Calculations on an As atom (bonded to 3 H, and to In of the surface) of intact adsorbed AsH3 on bare InP(110) (coverage 0.68 per nm²) with HSE06 ΔSCF on r2SCAN+rVV10 geometries (remark: its lab check passed, but had no case like this; its calibration, in a metal, may not carry over) yield an As 3d5/2 binding energy (referenced to the vacuum level of the adsorbate-free surface, calibrated to one measured line) of 48.19 eV. Calculations on an As atom (in AsH2; bonded to 2 H, and to 2 Al of the surface) of reacted AsH3 (split into AsH2 (on Al) and H (on N)) on bare AlN(10-10) (coverage 1.08 per nm²) with HSE06 ΔSCF on r2SCAN+rVV10 geometries (remark: its lab check passed, but had no case like this; its calibration, in a metal, may not carry over; other products may be lower) yield an As 3d5/2 binding energy (referenced to the vacuum level of the adsorbate-free surface, calibrated to one measured line) of 46.60 eV.